Computed values

At the r²SCAN and PBEsol+U level, NiAsF (P2_1, No. 4) (remark: signs depend on the cell's orientation) shows a piezo coefficient d34 of 0.1 pC/N and a piezo coefficient d36 of 0.0 pC/N.
According to r²SCAN+U and HSE06, MgSc2VO6 (P1, No. 1) (remark: signs depend on the cell's orientation) has a piezo coefficient d21 of 1.4 pC/N, a piezo coefficient d22 of -1.4 pC/N, a piezo coefficient d23 of 0.3 pC/N, a piezo coefficient d24 of 3.2 pC/N, a piezo coefficient d25 of -1.1 pC/N and a piezo coefficient d26 of -2.5 pC/N.
At the DFT-r2SCAN level, ZnAs2 (zinc diarsenide) (I4_122, No. 98) (remark: signs depend on the cell's orientation) shows a piezo coefficient d14 of -7.4 pC/N.
According to r²SCAN+rVV10 and r²SCAN, AuAl5Te8 (P-42m, No. 111) (remark: signs depend on the cell's orientation) has a piezo coefficient d14 of -3.3 pC/N and a piezo coefficient d36 of -4.3 pC/N.
At the r²SCAN+U and HSE06 level, CuFeAlO4 (P2_1, No. 4) (remark: signs depend on the cell's orientation) shows a piezo coefficient d34 of 0.5 pC/N and a piezo coefficient d36 of 0.3 pC/N.
According to r²SCAN+U and HSE06, Mn2ZrF8 (I-4, No. 82) (remark: signs depend on the cell's orientation) has a piezo coefficient d14 of -2.4 pC/N, a piezo coefficient d15 of 1.4 pC/N, a piezo coefficient d31 of 0.0 pC/N and a piezo coefficient d36 of 14.5 pC/N.
According to r²SCAN+rVV10 and r²SCAN, Ga2TeSe2 (Cc) (remark: signs depend on the cell's orientation) has a piezo coefficient d31 of 0.6 pC/N, a piezo coefficient d32 of -5.2 pC/N, a piezo coefficient d33 of 4.2 pC/N and a piezo coefficient d35 of -0.9 pC/N.
According to DFT-r2SCAN, Na2SbF5 (P212121) (remark: signs depend on the cell's orientation) has a piezo coefficient d14 of -1.3 pC/N, a piezo coefficient d25 of -6.6 pC/N and a piezo coefficient d36 of -7.0 pC/N.